Computed values

At the PBE level, Al2CS [No. 166] shows an average DOS within approximately ±0.2 eV of the Fermi level of 0.036 states/eV per atom.